Compound & Space group & System & Functional & Remark & Result & experiment \\
\hline
ScGaO$_3$ & Cm & - & DFT (PBE) & - & volume 11.7 Å³ per atom & - \\
ordered W$_{0.75}$Mo$_{0.25}$Si$_2$ & C2/m & at a pressure of 5 GPa & DFT (PBEsol) & - & volume 13.1 Å³ per atom & - \\
ordered Ba$_{0.5}$Sr$_{0.5}$F$_2$ & P4/mmm & under biaxial strain of +2% in the (100) plane, other dimensions fixed & PET-MAD-S 1.6 (machine-learned potential) & - & strain energy E$_s$ 6.902 meV per atom; average in-plane stress (tensile positive) 2.878 GPa & - \\
GaSe & C2/m & - & rev-vdW-DF2 & - & lowest ω$_{opt}$(Γ) (< 0 if imaginary) 93.90 1/cm & - \\
Sr$_2$PbZrO$_6$ & Fm$\bar{3}$m & - & r2SCAN meta-GGA & - & ΔE$_f$ -2.74 eV atom⁻¹ & - \\
SnO & Pmn2$_1$ & (010) plane strained biaxially by +0.5% & PBE+D3(BJ) & - & maximum first-shell bond length around oxygen 2.170 Å; out-of-plane strain normal to (010) -0.209 % & - \\
PtCu & P4/mmm & at a pressure of 3 GPa & DFT (PBEsol) & - & volumetric change -1.286 % & - \\
Na2SnCSiO7 & P21/m & - & SevenNet-0 (machine-learned potential) & - & ΔE$_f$ -2.01 eV atom⁻¹ & - \\
Sr$_2$HfZrO$_6$ & Amm2 & - & WC & - & ΔE$_f$ -3.53 eV atom⁻¹ & - \\
Sr2FeNbO6 & P4/mmm & - & r2SCAN meta-GGA & - & calculated band gap 0.00 eV & Sr2FeNbO6 (cubic double perovskite, Fm-3m): band gap 2.06 eV \\
DyNbS4 & I-4m2 & - & revTPSS & - & magnetic moment per atom 0.84 μB/atom & - \\
Al$_2$S$_3$ & R$\bar{3}$c & (0001) plane strained biaxially by +3% & HSE06@PBE & - & calculated minimum direct band gap 3.430 eV & unstrained Al2S3 (P61): band gap 4.1 eV \\
2H-InAs & - & - & r2SCAN meta-GGA & - & incompressibility 57 GPa & InAs (F-43m): bulk modulus 57.94 GPa \\
Ta$_2$NbWO$_8$ & P2/m & - & r2SCAN meta-GGA & doubtful: it includes the strain energy of another functional's geometry & ΔE$_f$ -2.60 eV atom⁻¹ & - \\
ordered GeSe$_{0.5}$Te$_{0.5}$ & R$\bar{3}$m & - & optB88-vdW & - & calculated band gap 0.32 eV & - \\
RuIrSi$_4$ & P4/mmm & - & r2SCAN meta-GGA & - & near-Fermi-level density of states (DOS, window half-width ≈ 0.2 eV) 0.581 states/eV per atom & - \\
WRe2 & Fmmm & - & SevenNet-0 (machine-learned potential) & - & volume 15.4 Å³ per atom & - \\
CaPbPI & Pmm2 & - & vdW-DF-cx & - & volume 40.2 Å³ per atom & - \\
Sn$_3$CuO$_4$ & P4mm & - & optB88-vdW+U & - & near-Fermi-level density of states (DOS, window half-width ≈ 0.2 eV) 0.222 states/eV per atom & - \\
RuSi$_2$ & Fm$\bar{3}$m & same cell size and shape as NiSi$_2$ & DFT (PBEsol) & - & near-Fermi-level density of states (DOS, window half-width ≈ 0.2 eV) 0.610 states/eV per atom; ⟨v$_F$⟩ 6.452 10⁵ m/s & - \\
NiZrO$_3$ & R$\bar{3}$ & - & r2SCAN meta-GGA & - & largest atomic spin magnetic moment 1.690 Bohr magnetons & - \\
rock-salt NbC & Fm-3m & - & PET-OMAD-S (machine-learned potential) & without LO-TO splitting & highest optical phonon frequency at Γ 517 1/cm & zone-centre TO phonon 17 THz (zone-centre optical mode, TO and LO not distinguished) \\
ZrTi$_2$CrC$_4$ & C2/m & (001) plane strained biaxially by -1% & DFT (PBEsol) & - & maximum first-shell bond length around titanium 2.229 Å; out-of-plane strain normal to (001) 0.610 % & - \\
3R-MoSSe & R3m & (0001) plane strained biaxially by +2% & DFT (PBE) & - & calculated minimum direct band gap 1.424 eV & - \\